First-principles data

an O vacancy near the interface of nitrided SiO2 on the polar faces of 4H-SiC (1.5 Å into the amorphous SiO2 from interface 2, the C face, (000-1), of 4H-SiC against nitrided SiO2, at a site bonded to 2 Si) was studied in HSE06 (remark: one site in one model; a metastable level; this method missed its lab check; includes rebonding), where its E_vert(+1 → 0) − E_V in 4H-SiC equals 2.82 eV, its relaxation energy after the vertical transition from charge +1 to 0 equals 2.35 eV and its total mass-weighted displacement, +1/0 equals 10.4 amu^½ Å.